We ran HSE06 on the H interstitial in ZnTe (spin-polarized, total moment 0 μB at charge state +1 and 1 μB at charge state 0) (remark: one charge is never the lowest (negative U); such values missed their lab check) and found that its relaxation energy in charge state +1, from the equilibrium geometry of charge state 0 is 0.72 eV, its Huang–Rhys factor for lattice relaxation after the charge-state change 0 → +1, evaluated in charge state +1 is 36, its effective phonon energy ħΩ in charge state +1, along the +1/0 configuration coordinate is 20 meV, its relaxation energy in charge state 0, from the equilibrium geometry of charge state +1 is 0.72 eV, its Huang–Rhys factor for lattice relaxation after the charge-state change +1 → 0, evaluated in charge state 0 is 36 and its effective phonon energy ħΩ in charge state 0, along the +1/0 configuration coordinate is 20 meV. When the reaction H* + H* → H2(g) (recombinative desorption) at two bonded surface atoms (Al-H and As-H) on otherwise uncovered AlAs(110) (cell area 1.36 nm²) is calculated with HSE06-D3(BJ)//r2SCAN+rVV10 (remark: its k-points omit Γ, so the gap may be too wide), the calculated HOMO–LUMO gap of the thin slab before reaction (including surface states) is 2.28 eV, the pre-reaction HOMO level of the slab relative to E_vac is -6.00 eV, the lowest unoccupied eigenvalue of the slab prior to the step (E_vac = 0) is -3.72 eV, the calculated E_LUMO − E_HOMO of the thin slab in the TS configuration (surface states counted) is 2.29 eV, the calculated thin-slab band gap including surface states after the reaction and removal of any gaseous product is 2.20 eV and the vacuum-referenced highest occupied level of the reacted slab once any volatile product has desorbed is -6.00 eV.